DFT results

compound, symmetry, system, theory, remark, specific surface energy [J m-2]
Be3SiP2Se2, P-4m2, (114) surface, DFT-r2SCAN, -, 0.88
In₄BiTe₂(1 0 0) surface, #141, -, r²SCAN+rVV10, -, 0.38
tripotassium orthovanadate(0 1 1) surface, #62, -, r²SCAN+rVV10, -, 0.40
Ir₄Ge₃As₂Se₃(0 0 1) surface, #1, -, r²SCAN+rVV10, may be polar, 1.42
NaLiGeP₂(1 1 1̄) surface, #10, -, DFT-r2SCAN, -, 0.40
CdZnSi₂As₄(1 0 2) surface, #82, -, DFT-r2SCAN, -, 0.71
NaCa2Y2AsS4, C2/m, (001) surface, r²SCAN+rVV10, -, 0.79
ThNi₂Si₂(1 0 0) surface, #129, spin-restricted, DFT-r2SCAN, -, 1.77
Li6Cd5SnSb4, I-4, (132) surface, r²SCAN+rVV10, -, 0.59
BaBeSi(112̄4) surface, #194, -, DFT-r2SCAN, -, 0.73
Li12MgZn12In4Ge16, I-43m, (211) surface, DFT-r2SCAN, perhaps lowered by a distortion, 0.64
K₂IrVO₆(1 0 0) surface, #225, -, DFT-r2SCAN, -, 0.57
AuSbTe(3 1 2̄) surface, #12, -, r²SCAN+rVV10, -, 0.51
vanadium disilicide(0 1 1) surface, #68, -, DFT-r2SCAN, -, 2.06
CsRhTe2, P63/mmc, "(0001) surface, another cut", r²SCAN+rVV10, may be polar, 0.88
Zr₃Se₄(1 1 1) surface, #65, -, DFT-r2SCAN, perhaps lowered by a distortion, 0.57
Fe₃RhO₆(101̄7) surface, #146, -, r²SCAN+U, may be polar, 1.55
NaNbTe₂(0001) surface, #194, -, r²SCAN+rVV10, may be polar, 0.85
MgPtO₃(0 0 1) surface, #12, -, DFT-r2SCAN, -, 0.98
Mg3As2I12, P-3, (2-1-14) surface, DFT-r2SCAN, -, 0.09
Ti₃Co₃BeB₂(0001) surface, #189, spin-restricted, DFT-PBEsol, -, 3.38
K₇NaNb₈O₁₆F₁₆(1 0 0) surface, #1, -, DFT-r2SCAN, -, 0.20
HfSn₂S₄(2 0 1̄) surface, #12, -, r²SCAN+rVV10, -, 0.17
SrRhSi₃(1 0 3) surface, #107, -, DFT-r2SCAN, -, 1.14